compound, space group, system, method, remark, result
P3S4Y8, #12, "neutral vacancy on the Y sublattice (V_{Y}) (next to 3 P and 3 S), 30-atom cell", HSE06, -, density of electronic states g(E) within roughly 0.4 eV on either side of the Fermi level 0.294 states/eV per atom
BiGaHf2Pt2, -, "(110) film, about 9 Å thick, with As for the outermost Bi", PBEsol, -, average nearest-neighbor distance 2.602 angstrom; out-of-plane distance between the outermost atoms 6.613 angstrom; substituent–host nearest-neighbor distance in the film 2.713 angstrom
rock-salt cadmium selenide, -, -, TM, -, theoretical energy gap between occupied and unoccupied states 0.000 eV
HgTe4Zn3, #31, "Ga substituting for Hg (Ga_{Hg}), 1 in 4", PBEsol, doubtful, substitution energy E_sub 0.42 eV